Calculated properties

Crystal & Space group & Case & Method & Remark & Result \\
\hline
KNaAl$_{2}$Sb$_{8}$ & Pm & - & r2SCAN+rVV10 & - & volume 31.6 Å³ per atom \\
AgZnSi$_{3}$AsP$_{4}$ & P1 & temperature: 300, grain: 50 & Boltzmann equation in the hybrid HSE06 & - & mean lattice thermal conductivity at 300 K by the Boltzmann equation in HSE06 11.08 W/(m K); lattice thermal conductivity in its worst direction at 300 K by the Boltzmann equation in HSE06 10.37 W/(m K); ratio of the best direction's lattice thermal conductivity to the worst's at 300 K by the Boltzmann equation in HSE06 1.12; mean width of the phonons, as a share of their frequency, at 300 K by the Boltzmann equation in HSE06 0.79 %; share of the lattice thermal conductivity that is tunnelling between modes at 300 K by the Boltzmann equation in HSE06 0.72 %; mean lattice thermal conductivity in HSE06 at 300 K in grains of 50 nm 2.5 W/(m K) \\
VWC & P2$_{1}$2$_{1}$2 & (001) surface plane & r²SCAN & - & surface energy 3.35 J/m² \\
LiLaZn$_{12}$ & Fm$\bar{3}$c & - & r²SCAN & - & net moment 0.00 μB per atom \\
HgMoAsPSe$_{2}$ & P3m1 & nonmagnetic calculation & r2SCAN+rVV10 & - & density 6.88 g/cm³ \\
Mg$_{3}$Al$_{2}$N$_{4}$ & P$\bar{3}$m1 & - & HSE06 & - & volume 11.0 Å³ per atom \\
ScPt$_{2}$Ge & Cmcm & - & PBEsol & - & volume 16.3 Å³ per atom \\
Zn$_{2}$Ga$_{3}$RhO$_{8}$ & R$\bar{3}$m & carriers: electrons & PBEsol, with HSE06's band energies & - & electron mobility from full matrix elements, along the best axis 250 cm²/(V s); electron mobility in the basal plane, where the crystal is tetragonal, trigonal or hexagonal 230 cm²/(V s); electron mobility along c, where the crystal is tetragonal, trigonal or hexagonal 250 cm²/(V s); weighted electron mobility, the mobility times the density-of-states mass to the power 3/2 40 cm²/(V s); momentum relaxation time of electrons 42 fs; size of the Seebeck coefficient with 10¹⁸ electrons per cm³, by that model 290 μV/K \\
BeScAlTiO$_{6}$ & P2$_{1}$2$_{1}$2$_{1}$ & - & HSE06 & - & theoretical least direct gap 5.17 eV \\
molybdic anhydride & R3c & - & an optimally tuned hybrid (PBE-based, with a spin-orbit correction) & - & theoretical excess of the least direct gap over the band gap, by the optimally tuned hybrid 0.10 eV \\
Sc4MgO & C2/c & - & r²SCAN & - & density 3.06 g/cm³; energy above competing phases 67 meV/atom; cohesive energy 4.47 eV/atom; states at Fermi level 0.88 per eV per atom \\
HfCuSi & Pnma & - & r²SCAN & - & energy of formation -0.64 eV per atom \\
Cs$_{3}$BiTe$_{3}$ & Pnma & (001) surface plane & r2SCAN+rVV10 & - & surface energy 0.25 J/m² \\
Sn$_{17}$Te$_{7}$S$_{24}$Cl$_{20}$ & P1 & - & r2SCAN+rVV10 & - & energy of formation -0.68 eV per atom \\
Ir$_{4}$BeSi$_{2}$ & P4/mmm & - & r²SCAN & - & volume 13.0 Å³ per atom \\
indium selenobromide & P2$_{1}$/c & - & HSE06+D3 & - & net moment 0.00 μB per atom \\
Na$_{2}$Au$_{2}$Zn & I4/mmm & - & r²SCAN & - & density 6.86 g/cm³; energy above competing phases 200 meV/atom; cohesive energy 2.23 eV/atom; states at Fermi level 0.29 per eV per atom \\
Tl$_{2}$HgCdO$_{4}$ & P4/mmm & (110) surface plane & r²SCAN & perhaps lowered by a distortion & surface energy 0.13 J/m² \\
In$_{5}$Sn$_{2}$Bi$_{5}$ & C2/m & - & r2SCAN+rVV10 & - & bulk modulus 46 GPa \\
ZnBe$_{3}$Te$_{4}$ & P$\bar{4}$3m & - & TASK & - & theoretical excess of the least direct gap over the band gap in TASK 0.00 eV \\
Na$_{2}$Zn$_{3}$Ge$_{3}$P$_{4}$S$_{4}$ & P$\bar{4}$ & - & HSE06 & - & theoretical band gap 2.25 eV \\
CuTaMoO$_{6}$ & P2$_{1}$ & - & HSE06, on the structure from r2SCAN & - & electronic permittivity in HSE06 6.61 \\
ZnBe$_{4}$Se$_{5}$ & R3m & - & HSE06 & - & theoretical band gap 3.02 eV \\
In$_{3}$Ir$_{4}$Sb$_{3}$Te$_{6}$ & R3 & - & r²SCAN & - & bulk modulus 88 GPa \\